CSe2 (Pa-3) by WC (remark: doubtful: it includes the strain energy of another functional's geometry) => E − E(Pbcn) 0.450 meV atom⁻¹